Calculated properties

Within r2SCAN+rVV10, the reaction B-O-H* + ZnEt2 → B-O-ZnEt* + C2H6 (next cycle's ligand exchange; following O-H* + BCl3 → O-BCl2* + HCl and then O-BCl2* + H2O → O-BCl(OH)* + HCl and then O-BCl(OH)* + H2O → O-B(OH)2* + HCl; the grafted B is bonded to one O of the surface) on low-cristobalite SiO$_{2}$(101) carrying 4.9 single (Q³) SiOH groups per 100 Å² (simulation cell of area 1.63 nm²) is found to have a calculated initial band gap E$_{g}$ of the thin slab with its surface states of 6.63 eV, a calculated band gap of the thin slab at the transition state (surface states included) of 4.63 eV and a calculated thin-slab band gap including surface states after the reaction and removal of any gaseous product of 5.05 eV.

The etch step (*Si)2(*SiH)SiF + HF(g) + H2O(g) → (*Si)(*SiH)SiF2 + *SiH + H2O(g) (HF breaking the Si-Si back bond, with H2O as the proton's relay; doped with As; As in place of a subsurface Si, two bonds from the site) on Si(100)-(2×1), with one H on each dimer atom (1.18 nm² cell) was studied in HSE06-D3(BJ)//r2SCAN+rVV10 (remark: a state is metallic, and so sensitive to the k-mesh; for very heavy doping, and the dopant's effect is uncertain by about 0.1 eV; its electronic state is in doubt; its k-points omit Γ, so the gap may be too wide), where its calculated thin-slab band gap including surface states after the reaction step and removal of any gaseous product equals 0.06 eV.